Calculated properties

PbGaO4B (Pnma)
functional: r²SCAN+rVV10
mass density: 6.93 g cm⁻³
atomization energy per atom: 5.54 eV per atom

TaTiB (Fmmm)
functional: r2SCAN
mass density: 10.13 g cm⁻³
atomization energy per atom: 6.83 eV per atom
N(EF): 0.427 per eV per atom

elpasolite-type GaNaK2F6 (Fm-3m)
functional: PBEsol
mass density: 3.36 g cm⁻³

rubidium perrhenate (I41/amd)
functional: r2SCAN
mass density: 4.31 g cm⁻³
signed distance to the hull of all other phases (positive above): 30 meV/atom
atomization energy per atom: 5.30 eV per atom
experiment: RbReO4 (H0_4, I41/a): density 4.99 g/cm³

TaCs2O3F (I4mm)
functional: r²SCAN+rVV10
mass density: 6.78 g cm⁻³
signed distance to the hull of all other phases (positive above): 1 meV/atom
atomization energy per atom: 5.66 eV per atom

TiLiNaSe3 (Cm)
functional: r2SCAN
mass density: 3.97 g cm⁻³
signed distance to the hull of all other phases (positive above): 28 meV/atom
atomization energy per atom: 3.82 eV per atom

Pd2BaAs4 (I4/mmm)
functional: r2SCAN
mass density: 6.51 g cm⁻³
signed distance to the hull of all other phases (positive above): 115 meV/atom
atomization energy per atom: 3.67 eV per atom
N(EF): 0.30 per eV per atom

mercury gallium selenide (I-42m)
functional: r²SCAN+rVV10
mass density: 6.16 g cm⁻³
signed distance to the hull of all other phases (positive above): 14 meV/atom
atomization energy per atom: 3.10 eV per atom
experiment: HgGa2Se4 (defect chalcopyrite, I-4): density 6.18 g/cm³

YBiSe (P4/nmm)
functional: rev-vdW-DF2
mass density: 7.77 g cm⁻³
N(EF): 0.08 per eV per atom

HgLi3N (Pm-3m)
functional: r²SCAN+rVV10
mass density: 6.00 g cm⁻³
signed distance to the hull of all other phases (positive above): 68 meV/atom
atomization energy per atom: 2.43 eV per atom
N(EF): 0.05 per eV per atom

ZrBrCl2 (Cmcm)
functional: r²SCAN+D4
mass density: 3.48 g cm⁻³
signed distance to the hull of all other phases (positive above): 6 meV/atom

LiTl2YF6 (Fm-3m)
functional: r²SCAN+rVV10
mass density: 6.81 g cm⁻³
signed distance to the hull of all other phases (positive above): 54 meV/atom
atomization energy per atom: 4.76 eV per atom